With r2SCAN+rVV10, we obtain for wz-GaN with Sc on 41.7% of all cation sites, added plane by plane to adjacent (0001) layers (no external stress, supercell composition Ga₂₈Sc₂₀N₄₈) a mean Bader charge of Sc of 1.86 e, a mean Bader charge of Ga of 1.64 e and a mean Bader charge of N of -1.73 e.

With RPBE ΔSCF on r2SCAN+rVV10 geometries, we obtain for an O atom (bonded to O, and to 2 Ru of the surface) of intact adsorbed O3 on O-precovered Ru(0001) (0.25 ML, hcp sites, 2×2) (at a coverage of 0.99/nm²) (remark: not checked against measurements; at best metastable, as a reacted form is lower) a core-level O 1s binding-energy shift (relative to O bonded to O in gaseous O3, after adding the adsorbate-free surface's work function) of -5.34 eV.

With CCSD(T)//ωB97X-D3(BJ), we obtain for the gas-phase dissociation IrOCl4 → IrOCl3 + Cl (remark: not checked against measurements; some of this molecule's thresholds have a large triples correction) a bond dissociation energy at 0 K of 1.32 eV.

Calculations on one Br-for-Si substitution 2.7 Å deep in IrSi(011) with Si termination (axis convention b < a < c) with rev-vdW-DF2 (remark: this method missed its lab check on pure metals; a whole plane shifted sideways, so it may depend on the slab's size) yield a substitution energy (Br taken from gaseous HBr minus ½ H2, Si returned to solid Si) of 4.37 eV.